Simulation summary

| formula | space group | case | theory | remark | surface energy γ [J/m²] |
|---|---|---|---|---|---|
| TiNbGe (101̄0) | P6̄2m, #189 | film thickness 11.9 Å | r2SCAN+SOC | doubtful: it includes the strain energy of another functional's geometry | 2.37 |
| FeCo₄Pt (101̄0) | P6/mmm, #191 | film thickness 6.9 Å | r²SCAN | - | 2.31 |
| BaCa₂Sn (001) | Cmcm, #63 | film thickness 13.5 Å | rev-vdW-DF2 | doubtful: it includes the strain energy of another functional's geometry | 0.65 |
| Ti₂MoGa₂ (100) | P4/mbm, #127 | film thickness 13.5 Å | HSE06 | doubtful: it includes the strain energy of another functional's geometry | 2.47 |
| Ba₂PtAuAl₄ (010) | Amm2, #38 | film thickness 10.7 Å | HSE06 | doubtful: it includes the strain energy of another functional's geometry | 1.06 |
| Ti5Ru4Rh | P4/mmm | (110) surface, 6.5 Å film | optB88-vdW | doubtful: it includes the strain energy of another functional's geometry | 2.62 |
| Nb3MoCN2 | Immm | (100) surface, 10.9 Å film | HISS | doubtful: it includes the strain energy of another functional's geometry | 1.87 |
| Pd₂Ga₂Al (0001) | P3̄m1, #164 | film thickness 10.3 Å | r²SCAN | - | 1.28 |
| ZrNb₂N (100) | P4/nmm, #129 | film thickness 9.8 Å | MACE-MPA-0 (machine-learned potential) | - | 2.19 |
| CoPtNi₃ (112̄0) | R3m, #160 | film thickness 5.1 Å | HSEsol | doubtful: it includes the strain energy of another functional's geometry | 2.08 |
| Au₅Cu (101̄0) | P6̄2m, #189 | film thickness 4.2 Å | optB88-vdW | doubtful: it includes the strain energy of another functional's geometry | 1.23 |
| LaAuS2 | Pmma | (001) surface, 17.3 Å film | PET-MAD-S 1.6 (machine-learned potential) | - | 0.32 |
| BaMgBiH (112̄0) | P3m1, #156 | film thickness 7.2 Å | HSE06 | - | 0.57 |
| Ir₂S₃ (iridium(III) sulfide) | Pbcn, #60 | (010) surface, film thickness 12.0 Å | vdW-DF2 | doubtful: it includes the strain energy of another functional's geometry | 1.17 |
| Ti₃MoRh (001) | Cmcm, #63 | film thickness 4.4 Å | PBEsol | - | 2.28 |
| CaCu₂In (001) | Pmma, #51 | film thickness 21.5 Å | r²SCAN | - | 0.69 |
| Rh8Co | I4/mmm | (110) surface, 11.3 Å film | HSE06 | not the ground state; doubtful: it includes the strain energy of another functional's geometry | 2.15 |
| Ca₃Sn (0001) | P6₃/m, #176 | film thickness 11.0 Å | r²SCAN | - | 0.68 |
| NiCu2Zn3 | P-3m1 | (10-10) surface, 3.5 Å film | PBEsol | - | 1.61 |
| Ti3MoC3 | Cmcm | (001) surface, 4.3 Å film | HSE12s | doubtful: it includes the strain energy of another functional's geometry | 1.94 |
| Ca3Pd2 | P4/mbm | (101) surface, 14.5 Å film | PBEsol | - | 0.92 |
| YTiGe (100) | I4/mmm, #139 | film thickness 8.0 Å | r2SCAN+rVV10 | doubtful: it includes the strain energy of another functional's geometry | 1.84 |
| SrGeN2 | I-42d | (110) surface, 4.0 Å film | PET-OMat-S (machine-learned potential) | - | 0.93 |
| Hf₄InGaN₂ (112̄0) | P6̄m2, #187 | film thickness 4.8 Å | optB88-vdW | doubtful: it includes the strain energy of another functional's geometry | 1.96 |
| SrAu₂SiSe₄ (100) | I222, #23 | film thickness 16.4 Å | HSE06 | - | 0.34 |
| CsFeGaF₆ (112̄0) | P312, #149 | film thickness 10.8 Å | PBEsol | - | 0.31 |
| Cd5S2SeTe2 | Cm | (010) surface, 8.7 Å film | Stillinger-Weber (force field) | - | 0.71 |
| Sr5SSe4 | I4/mmm | (100) surface, 8.7 Å film | HISS | doubtful: it includes the strain energy of another functional's geometry | 0.79 |
| Pd₃Ag₄ (100) | Immm, #71 | film thickness 5.6 Å | r²SCAN | - | 1.39 |
| Nb2PtGa3 | P63/mmc | (10-10) surface, 13.4 Å film | r2SCAN+rVV10+SOC | doubtful: it includes the strain energy of another functional's geometry | 2.00 |
| Ga₅P₃As₂ (100) | Imm2, #44 | film thickness 7.8 Å | LDA | doubtful: it includes the strain energy of another functional's geometry | 0.94 |
| Sc₅AsTe₅ (100) | C2/m, #12 | film thickness 12.0 Å | SOGGA | doubtful: it includes the strain energy of another functional's geometry | 1.08 |